Simulation summary

Compound	Space group	Theory	Remark	Share of the crystal's semilocal gap that the face keeps [%]
monoclinic Ga₂Ge₂O₇	P2/m, monoclinic	derived from a search for surface states (r2SCAN)	may differ on a face or cut of like energy	52